{"formula": "CSi4", "sg": "Imm2", "xc": "TPSS", "remark": "doubtful: it includes the strain energy of another functional's geometry", "ΔHf [eV/atom]": 0.13}
{"formula": "TiNbNiAl5", "sg": "P2", "xc": "GGA-PBEsol", "ΔHf [eV/atom]": -0.34}
{"formula": "MgY2Ni9", "sg": "R3m", "xc": "r²SCAN", "remark": "doubtful", "ΔHf [eV/atom]": -0.32}
{"formula": "anti-CdI2-type Ti2O", "sg": "P-3m1", "xc": "mBEEF", "ΔHf [eV/atom]": -1.94}
{"formula": "C14H4Te12", "sg": "P2_1", "xc": "PET-OMat-S+D3(BJ) (machine-learned potential)", "ΔHf [eV/atom]": 0.66}
{"formula": "Pb2MnO3", "sg": "P-3m1", "xc": "rMS-RPBEl", "remark": "doubtful: it includes the strain energy of another functional's geometry", "ΔHf [eV/atom]": -0.90}
{"formula": "Cr3Cu", "sg": "Cmmm", "xc": "RPA@r2SCAN", "ΔHf [eV/atom]": 0.14}
{"formula": "CrNi6Pb", "sg": "P4/mmm", "xc": "r²SCAN", "remark": "doubtful: it includes the strain energy of another functional's geometry", "ΔHf [eV/atom]": 0.12}